DFT results

At the RPBE ΔSCF on r²SCAN+rVV10 geometries level, a Cl atom (bonded to Si; one of 3 alike) of gaseous trichloro(methyl)silane (SiMeCl3) (isolated molecule) shows a core-level Cl 2p3/2 binding energy (from the vacuum level, calibrated to one measured line) of 206.18 eV and a core-level Cl 2p3/2 binding-energy shift (relative to Cl bonded to H in gaseous HCl) of -1.21 eV. According to ωB97X-D3(BJ), the gas-phase silylation Ta(CH3)3Cl2 + SiH4 → Ta(SiH3)(CH3)2Cl2 + CH4 has a Ta-C distance (reacting bond in the first reactant) of 2.14 Å, a Ta-C Mayer bond order (reacting bond in the first reactant) of 1.10, a Hirshfeld charge on the Ta in the first reactant of 0.68 e, a H-Si distance (reacting bond in the second reactant) of 1.48 Å and a H-Si Mayer bond order (reacting bond in the second reactant) of 0.96. According to r²SCAN with HSE06 band edges, Ni on Zn's site in zinc-blende ZnSe (F-43m) (remark: such peaks were too low in GaN; this method missed its lab check on levels) has an emission peak if radiative (hole capture at charge -1) of 1.64 eV. At the ωB97M-V/SMD//B3LYP-D4 level, the Si(NH<sub>2</sub>)<sub>3</sub>-OSiH<sub>3</sub> + OH⁻ reaction in water (Si–O cleavage, silicon oxynitride cluster model) (3 further explicit waters, etchant at 1 mol/L, associative path) (remark: this method missed its lab check) shows an electronic energy of the reactant complex relative to the separated reactants of -38.8 kJ/mol, an electronic energy of the first transition state relative to the separated reactants (Si-O forms and H transfer) of -11.8 kJ/mol, an electronic energy of the intermediate relative to the separated reactants (adduct) of -66.6 kJ/mol, an electronic energy of the second transition state relative to the separated reactants (Si-O breaks) of -34.6 kJ/mol and an electronic energy of the product complex relative to the separated reactants of -92.5 kJ/mol. According to harmonic transition-state theory on r²SCAN+rVV10//rev-vdW-DF2, CHC* → C2* + H* on Co(0001) (remark: the same calculation in rev-vdW-DF2 missed its lab check on barriers) has a log10 of the forward rate constant in s⁻¹ (200 °C) of 1.1, a log10 of the forward rate constant in s⁻¹ (300 °C) of 3.3, a log10 of the forward rate constant in s⁻¹ (400 °C) of 4.9 and a log10 of the backward rate constant in s⁻¹ (300 °C, per site at unit coverages) of 5.6. At the PBEsol level, a native Si interstitial (Si<sub>i</sub>) in NiSi<sub>2</sub> (Fm-3m) (remark: not checked against measurements; its lowest form is Si on Ni's site plus Ni interstitial; which defect holds an off-stoichiometry is unsure) shows an effective formation energy (stoichiometric crystal at 300 °C) of 3.50 eV and a binding energy (positive if they attract) (Si on Ni's site and Ni interstitial) of -0.18 eV. According to transition-state theory on r²SCAN+rVV10, the reaction WCl5 → WCl4* + Cl* at a full inhibitor layer of butanethiol (bound by BuSH → C4H9* + S* + ½ H2; 2.7 per nm²) on bare W(110) slab (1.48 nm² cell, gas at 10 Pa) (remark: not checked against measurements; from a constrained structure, not a true saddle; the adsorbed precursor is ionized, so this holds only at about one per cell; the inhibitors move aside, over an unknown barrier; the product can fall back, so it assumes a further step that takes 1 s; the rate leaves out the wait in a deeper state, so may be far too fast; the top may be a constrained point on the way into the layer; with estimated vibrations) has a log10 of the net rate per site in s⁻¹, ignoring competing reactions (250 °C) of 4.1, a log10 of the net rate per site in s⁻¹, ignoring competing reactions (400 °C) of 4.0 and a log10 of the net rate per site in s⁻¹, ignoring competing reactions (550 °C) of 1.5. According to LDA, perovskite SrTiO<sub>3</sub>:Hf (1 Hf_Ti per 4 f.u.) ((001) film clamped to the lattice of SrMoO3, space group P1, pseudocubic axes a ≤ b, single domain at 0 K and fixed strain) (remark: the same calculation in r2SCAN+rVV10 missed its lab check; for one orientation of the dopants; the cell is polar, so this may be a frozen ferroelectric's response; omits the quantum motion that keeps real SrTiO3 non-polar) has a lowest principal static permittivity of 62.7, a middle principal static permittivity of 82.0 and a highest principal static permittivity of 108. According to rev-vdW-DF2, substitutional Hf at the Pt site 1.0 Å below the Si-terminated PtSi(011) surface (axes b < a < c) (remark: this method missed its lab check on pure metals) has a substitution energy (Hf taken from solid Hf, Pt returned to solid Pt) of 0.73 eV and a segregation energy (from the like site 4.0 Å deep, negative if this site is favored) of 0.06 eV. At the RPBE+D4 level, Cu substituting for Sc at the coincidence interface of Al3Sc(111) with two sheets of graphene (one solute atom per 0.87 nm², matched at 3:16 surface cells, rotated by 30°, graphene strained by 1.8% and 1.8%) (remark: not checked against measurements; an idealized interface, with no sites tried inside the graphene) shows a segregation energy from a substitutional site in bulk Al3Sc (negative if bound) (most stable site) of -0.34 eV. At the r2SCAN level, gadolinium-doped Hf<sub>0.5</sub>Zr<sub>0.5</sub>O<sub>2</sub> in the polar Pca2_1 phase, Gd on 6.25% of cation sites with compensating V_O on 1.56% of O sites (clamped to the polar phase's (001) plane at -3% biaxial strain, in its own lowest orientation, one quasi-random Hf15Zr15Gd2O63 cell) (remark: not checked against measurements) shows a shortest edge of the pseudocubic cell of 4.918 Å, a middle edge of the pseudocubic cell of 5.126 Å and a longest edge of the pseudocubic cell of 5.344 Å. According to r²SCAN + harmonic transition-state theory, O vacancy in the vicinity of the a-InGaZn<sub>4</sub>O<sub>7</sub>/a-Al<sub>2</sub>O<sub>3</sub> interface (0.2 Å into the amorphous InGaZn4O7 from interface 2, total charge +2, reaction: H in the O vacancy + H on a nearby anion → the vacancy + H2) (remark: one path at one site in one model; only H's modes are counted; no tunnelling; not checked against measurements) has a kinetic isotope effect on the forward rate, hydrogen over deuterium (at 125 °C) of 2.7, a kinetic isotope effect on the forward rate, hydrogen over deuterium (at 400 °C) of 2.0, a kinetic isotope effect on the reverse rate, hydrogen over deuterium (at 125 °C) of 1.9 and a kinetic isotope effect on the reverse rate, hydrogen over deuterium (at 400 °C) of 1.9. According to r²SCAN+rVV10, the reaction HfCpCl3 → HfCl3* + C5H5* (HfCpCl3 = trichloro(cyclopentadienyl)hafnium) on bare Cu(111) slab (0.88 nm² cell) (remark: not checked against measurements) has a reaction energy (from the separated reactants to the adsorbed products) of -1.06 eV. According to ωB97M-V//ωB97X-D3(BJ), the gas-phase ion-pair formation e⁻ + LaCl3(NCMe) → LaCl2(NCMe)⁺ + Cl⁻ + e⁻ (NCMe: acetonitrile) (remark: not checked against measurements) has a thermochemical threshold energy at 0 K of 6.85 eV. At the r2SCAN level, F occupying the oxygen site in amorphous 1:4:1 In-Ga-Zn oxide (charge +1, as a fluoride ion, with F bonded to Ga at 1.83 Å) (remark: a learned potential made the glass) shows a highest harmonic wavenumber of the defect's atoms, with the host held of 474 cm-1 and a Bader charge of that F of -0.79 e. At the LC-ωPBE-D3(BJ)/SMD//B3LYP-D4 level, the H<sub>3</sub>PO<sub>4</sub>-assisted hydrolysis of the Si–Si bond in the silicon cluster model SiH<sub>2</sub>(SiH<sub>3</sub>)-SiH<sub>3</sub> in aqueous solution (3 further explicit waters, etchant at 1 mol/L, direct path with no adduct) (remark: this method missed its lab check) shows a Gibbs energy barrier at 25 °C (largest rise from the reactants or any minimum reached first) of 149.8 kJ/mol and a log10 of the Eyring rate per bond in s⁻¹ (25 °C, 1 mol/L of etchant) of -13.4. According to transition-state theory on HSE06-D3(BJ)//r²SCAN+rVV10, the reaction O-H* + Hf(NMe2)4 → O-Hf(NMe2)3* + HNMe2 (Hf(NMe2)4 = tetrakis(dimethylamido)hafnium) at a full inhibitor layer of pivalic acid (bound by tBuCOOH + OH* → C5H9O2* + H2O; 2.8 per nm²), less one molecule per cell, on amorphous SiO2 with 4.1 OH per nm² (1.45 nm² cell, gas at 10 Pa) (remark: not checked against measurements; one patch of a glass that a learned potential made; the slab has a lower form; with estimated vibrations) has a Arrhenius activation energy of desorption of the gaseous product (250 °C) of 0.50 eV and a log10 of the rate constant of desorption of the gaseous product in s⁻¹ (250 °C) of 12.0. According to LAK on r²SCAN geometries, an O atom (bonded to 4 Zn at 1.95 to 2.10 Å) in a-In-Zn-O (cation ratio In:Zn = 1:5) (defect-free, quenched sample 2) (remark: such values missed their lab check; a learned potential made the glass) has a quadrupole coupling C_Q of ¹⁷O of -1.61 MHz. At the rev-vdW-DF2//r²SCAN+rVV10 level, the removal of one surface atom as CH4(g) on 4H-SiC(0001), with one H on each top Si atom, after adsorbing 8.1 H per nm² (0.98 nm² cell) (remark: not checked against measurements; a rebuilt layer, which a real surface needn't reach; an upper bound; on the hexagonally stacked one of this polytype's two terraces) shows a removal energy (at the easiest site found, with any ligands taken from the surface) of 3.07 eV. According to HSE06, Si-site C (C<sub>Si</sub>) in β-Si<sub>3</sub>N<sub>4</sub> (P6<sub>3</sub>/m) (in its lowest form at each charge) (remark: not checked against measurements) has a lowest principal value of the elastic dipole (positive if it expands the crystal) (charge -2, Fermi level at the valence band top) of -8.5 eV, a middle principal value of the elastic dipole (positive if it expands the crystal) (charge -2, Fermi level at the valence band top) of -6.8 eV and a highest principal value of the elastic dipole (positive if it expands the crystal) (charge -2, Fermi level at the valence band top) of 6.7 eV. At the B2GP-PLYP-D3(BJ)//ωB97X-D3(BJ) level, electron ionization of gaseous CHF<sub>2</sub>CF<sub>2</sub>CHF<sub>2</sub> with neutral loss of CHF<sub>2</sub>CF<sub>2</sub> to leave CHF<sub>2</sub>⁺ and 2 free electrons (parent molecule: 1,1,2,2,3,3-hexafluoropropane) (remark: this method's mean absolute error is over its lab check's limit) shows a thermochemical threshold energy at 0 K of 12.53 eV. According to r2SCAN, an In atom (bonded to 5 O; to 4 O without the defect; 3.76 Å from the defect) at interstitial H (charge -1; as H on metal; nearest metals Zn at 1.6 Å, In at 2.1 Å, Ga at 2.7 Å, In at 2.8 Å and In at 3.3 Å) in amorphous 2:2:1 indium-gallium-zinc oxide (remark: not checked against measurements; a learned potential made the glass; usually not the lowest form at this charge; includes a lasting rearrangement of the glass; without the cell's charged background, about 0.2 eV higher per unit of positive charge; with the core hole its sign may differ) has an initial-state In 1s binding-energy shift (relative to its element's mean in the defect-free film) of -0.17 eV and an initial-state In 1s binding-energy shift (relative to the same atom without the defect) of -0.08 eV. According to RPBE//rev-vdW-DF2, the reaction CH2CH* → CH2* + CH* on Rh(211) (remark: not checked against measurements) has a reaction energy (each species adsorbed separately) of -0.05 eV. At the scalar-relativistic r²SCAN level, an isolated system of one neutral calcium atom and one neutral osmium atom (lowest electronic state found) shows a highest occupied orbital energy (0.3 Å apart) of -4.16 eV, a highest occupied orbital energy (0.35 Å apart) of -4.33 eV, a highest occupied orbital energy (0.4 Å apart) of -4.10 eV, a highest occupied orbital energy (0.45 Å apart) of -3.93 eV, a highest occupied orbital energy (0.5 Å apart) of -3.80 eV and a highest occupied orbital energy (0.6 Å apart) of -3.76 eV. At the PBEsol on rescaled r²SCAN geometries (VASP) level, C on P's site at the intrinsic stacking fault on (111) in InP (F-43m) (charge -1, relative to its site in the bulk on the polar fault's lower-energy side) (remark: not checked against measurements; uncertain by about 0.005 eV from the potential step across the fault) shows a site energy (0.4 Å from the fault's middle towards the anion face, in hexagonal stacking) of 0.035 eV, a site energy (3.0 Å from the fault's middle towards the cation face, in hexagonal stacking) of 0.038 eV and a site energy (3.9 Å from the fault's middle towards the anion face, in cubic stacking) of 0.011 eV. At the PBEsol level, Cu3 cluster adsorbed on monolayer WSe<sub>2</sub> (lowest form found, unreacted with the surface) (remark: the same calculation in r2SCAN+rVV10 missed its lab check) shows a binding energy per atom against isolated adatoms (positive if bound) of 0.70 eV, an energy to detach one atom as an isolated adatom of 1.05 eV, an energy per atom relative to the bulk metal of 1.99 eV and a binding energy per atom against free atoms (positive if bound) of 2.08 eV. At the HSE06 on r²SCAN geometries level, a Ga atom (neighbours O at 1.88, 1.92, 2.00 and 2.01 Å; H at 1.68 Å; nearest metal Zn at 2.77 Å; 1.68 Å from the defect) at interstitial H (charge -1; as H on metal; nearest metals Ga at 1.7 Å, Zn at 1.8 Å, Ga at 3.1 Å, In at 3.4 Å and In at 3.5 Å) in amorphous InGaZnO4 of low density (4.75 g/cm³) (remark: such values missed their lab check; a learned potential made the glass; usually not the lowest form at this charge) shows a quadrupole coupling C_Q of ⁷¹Ga of 16.2 MHz and a field-gradient asymmetry η of 0.20. At the r²SCAN on r²SCAN+rVV10 geometries level, a surface Si atom (bonded to 3 Si, and to S of the adsorbate; 0.5 Å below the adsorbate-free surface's top heavy atom) beside intact adsorbed EtSH on bare Si(100), with buckled dimers (p(2×2)) (coverage 0.85 per nm²) (remark: at best metastable, as a reacted form is lower) shows a Bader charge of Si (ground state) of 0.06 e and a Bader charge of Si (with the core hole, counting its charge) of -0.78 e. At the r²SCAN-D4//ωB97X-D3(BJ) level, the gas-phase dissociative electron attachment e⁻ + FeF2(CO)4 → FeF(CO)4 + F⁻ (remark: not checked against measurements; the double hybrid and the other functionals disagree; a ground state's spin is unsure) shows a thermochemical threshold energy at 0 K of 0.01 eV. At the r²SCAN + spin-orbit coupling + Boltzmann transport with a constant mean free path level, B2 TiOs (r2SCAN structure) (remark: the same calculation in r2SCAN missed its lab check) shows an ordinary weak-field Hall coefficient at 295 K (negative if electron-like) of 2.61 ×10⁻¹⁰ m³/C. At the r2SCAN level, the vacancy–F complex (V<sub>Si</sub>–F<sub>i</sub>) in zinc-blende Si<sub>0.5</sub>Ge<sub>0.5</sub> (F-43m) (an ordered alloy, net spin 0 μB at charge +1 and 1 μB at charge 0) (remark: the same atoms are lower as another defect; such values missed their lab check) shows a relaxation energy (charge +1, from the geometry of charge 0) of 0.12 eV, a Huang Rhys factor (charge +1, from the geometry of charge 0) of 11, an effective phonon energy (charge +1, along the +1/0 configuration coordinate) of 12 meV, a relaxation energy (charge 0, from the geometry of charge +1) of 0.11 eV, a Huang Rhys factor (charge 0, from the geometry of charge +1) of 9.3 and an effective phonon energy (charge 0, along the +1/0 configuration coordinate) of 11 meV. According to r²SCAN + a Boltzmann size-effect model, hexagonal Ti<sub>5</sub>Si<sub>3</sub> ((10-11) top surface, current in that plane and perpendicular to [-12-10], single crystal with fully diffuse surfaces) (remark: not checked against measurements; its bulk resistivity comes from a calculation that missed its lab check) has a square-wire resistivity at 295 K (5 nm wide) of 95.2 μΩ cm, a square-wire resistivity at 295 K (10 nm wide) of 71.0 μΩ cm and a square-wire resistivity at 295 K (20 nm wide) of 59.3 μΩ cm.